SrAl (space group Cmcm), V$_{Sr}^{×}$ center, 32-atom host supercell | DFT (r2SCAN) | mean outward shift of the defect site's first shell of neighbours: -0.008 Å | largest shift of a host atom: 0.680 Å